With DFT-r2SCAN, we obtain for orthorhombic VNa3OS3 (Pnma, #62) a highest polar longitudinal frequency of 918 cm-1.

With r²SCAN+rVV10, we obtain for trigonal P2TeO6F2 (P-3, #147) (remark: has imaginary modes; without LO-TO splitting) a highest zone-center phonon of 1066 cm-1.

Calculations on rhombohedral HgSrO2 (R-3m, #166) with DFT-r2SCAN yield a formation energy of -1.85 eV/atom.

With DFT-r2SCAN, we obtain for monoclinic HfBaGe2O7 (C2, #5) a mean on site force constant (Ba) of 148 N/m, a mean on site force constant (Hf) of 363 N/m, a mean on site force constant (Ge) of 566 N/m and a mean on site force constant (O) of 247 N/m.

Calculations on monoclinic Cu3TlSe2 (C2/m, #12) with r²SCAN + SOC (remark: The undoped crystal's own electrons and holes change the coefficient by 10 μV/K or more up to 10¹⁹ per cm³ at 300 K, up to 10²⁰ at 600 K and up to 10²⁰ at 900 K, and the second set's often at heavier doping and lower temperature too. Those values, of which some even have their sign reversed, hang on the gap, and on giving electrons and holes the same relaxation time. r2SCAN usually makes a gap too narrow. HSE06 gives these bands a gap of 0.62 eV) yield a undoped Seebeck coefficient (best conducting, 300 K) of 156 μV/K, a undoped Seebeck coefficient (best conducting, 600 K) of 62 μV/K, a undoped Seebeck coefficient (best conducting, 900 K) of 25 μV/K, a undoped Seebeck coefficient (second, 300 K) of -400 μV/K, a undoped Seebeck coefficient (second, 600 K) of -265 μV/K and a undoped Seebeck coefficient (second, 900 K) of -205 μV/K.

Calculations on hexagonal In2Sr (P63/mmc, #194) with HSE06 + SOC yield a undoped carriers of each sign (300 K) of 2e+20 per cm³, a undoped carriers of each sign (600 K) of 2.2e+20 per cm³ and a undoped carriers of each sign (900 K) of 2.6e+20 per cm³.

Calculations on trigonal Sc2Te3 (P-31c, #163) with r²SCAN+rVV10 (remark: without LO-TO splitting) yield a highest zone-center phonon of 281 cm-1.

With DFT-r2SCAN, we obtain for Ba3Pt2ZrO9 (P63/mmc) (at 600 K) a frequency below which heat is carried in 100 nm grains (50%) of 69 cm-1 and a frequency below which heat is carried in 100 nm grains (90%) of 311 cm-1.

With r²SCAN+U and HSE06, we obtain for rhombohedral PtCoF6 (R-3, #148) a strongest infrared line of 564 cm-1, a strongest infrared line's intensity of 916 km/mol, a total infrared intensity of 1832 km/mol and a highest polar longitudinal frequency of 642 cm-1.

Calculations on monoclinic AuRbBr4 (P21/c, #14) with r²SCAN+rVV10 yield a mean phonon frequency (Rb) of 64 cm-1, a mean phonon frequency (Au) of 115 cm-1 and a mean phonon frequency (Br) of 109 cm-1.

Calculations on Pb2Bi2Se5 (P-3m1) with r²SCAN+rVV10 yield an energy above hull of 3 meV/atom, a cohesive energy of 3.29 eV/atom, a density of 7.82 g/cm³ and a formation energy with spin-orbit coupling of -0.435 eV/atom.

With HSE06 + SOC, we obtain for holes in monoclinic Cd2Ba5Sb4O2 (C2/m, #12) a highest power factor over relaxation time (300 K) of 5.3 ×10¹⁰ W/(m K² s), a highest power factor over relaxation time (600 K) of 11 ×10¹⁰ W/(m K² s) and a highest power factor over relaxation time (900 K) of 17 ×10¹⁰ W/(m K² s).